Computed values

Formula; Space group; System; Theory; Result
Zr5Ti2N7; I4/mmm, tetragonal; -; HSEsol; "DOS near EF (about ±0.4 eV) 0.308 states/eV per atom; G_VRH 180.8 GPa; aggregate Young's modulus Y (VRH) 448.5 GPa; C11 521.4 GPa; C12 225.9 GPa; C13 124.4 GPa"
Zr6AlC4; P2_1/m, monoclinic; neutral C vacancy defect (site 1 of 2), 44-atom simulation cell; r2SCAN; DOS near EF (about ±0.4 eV) 0.377 states/eV per atom